compound & symmetry & method & result \\
\hline
Cu2TlIn5P4S4 & I-42m & DFT-HSE06 & density 5.070 g/cm³; mean distance to the nearest neighbour 2.467 Å; lattice constant a 5.787 Å; lattice constant c 22.65 Å; mean distance from the Tl site to its 4 nearest neighbours 2.576 Å \\
Nb2Mo5 & R-3m & DFT-r2SCAN & density 9.705 g/cm³; mean distance to the nearest neighbour 2.726 Å; lattice constant a 4.510 Å; lattice constant c 19.40 Å; mean distance from the Mo site to its 8 nearest neighbours 2.759 Å \\